Calculated properties

compound & symmetry & case & functional & mean width of the phonons, as a share of their frequency, at 300 K by the Boltzmann equation in r2SCAN+U [%] & share of the lattice thermal conductivity that is tunnelling between modes at 300 K by the Boltzmann equation in r2SCAN+U [%] \\
\hline
CuPtO$_2$ & Pmna & temperature: 300 & Boltzmann equation in r2SCAN+U & 0.60 & 0.21 \\